Calculated properties

r²SCAN+rVV10 gives Y4BiMgSe4 in I4/m, tetragonal a computed bandgap energy of 0.00 eV.

DFT-r2SCAN gives NbCd4 in I4/mmm a current spin polarisation (positive for majority spin) of 0.00 %, a lowest Drude plasma frequency in any crystal direction of 4.94 eV, an ωp (maximum over directions) of 5.35 eV, an electron mean free path–resistivity product λρ_0 of 14.4 10⁻¹⁶ Ω m², a best-axis ρλ product of 14.3 10⁻¹⁶ Ω m² and a resistivity × electron MFP, worst axis of 14.6 10⁻¹⁶ Ω m².

DFT-HSE06 gives GeSiO4 in P2/c a computed bandgap energy of 5.47 eV.

G0W0 from r²SCAN gives PtZn4 in Cm an excited-electron lifetime at 2 eV from one-shot GW of 14.6 fs, a G0W0 electron inelastic mean free path at 2 eV of 8.6 nm, a G0W0 electron inelastic mean free path at 5 eV of 3.4 nm, a hot-hole lifetime at 2 eV (G0W0) of 13.5 fs and an inelastic mean free path (IMFP) of 2 eV holes from G₀W₀ of 5.2 nm.

Boltzmann equation in the hybrid HSE06 gives CuPtF6 in P-1, triclinic (temperature: 300) a mean relative phonon linewidth at 300 K (BTE, HSE06) of 4.86 % and a κC/(κP + κC) at 300 K (phonon BTE, HSE06) of 11.96 %.

DFT-HSE06 predicts that Mg2TaN3 in Cmc21 has a computed bandgap energy of 4.17 eV.

DFT-HSE06 gives rock-salt PbTe in Fm-3m a computed Eg^dir of 1.19 eV, a computed Eg^SOC of 0.23 eV, a density ρ of 8.01 g/cm^3 and an energy relative to the most stable decomposition products of -272 meV/atom. When it is measured, the smallest direct gap is 0.32 eV (rocksalt, 300 K, direct), the band gap is 0.31 eV (cubic, 298 K) and the density is 8.16 g/cm³ (given as specific gravity).

DFT-PBEsol predicts that Ti6ReN4 in I4/mmm, tetragonal has a density ρ of 7.25 g/cm^3, an energy relative to the most stable decomposition products of 48 meV/atom and a total density of states (TDOS) at EF of 0.43 per eV per atom.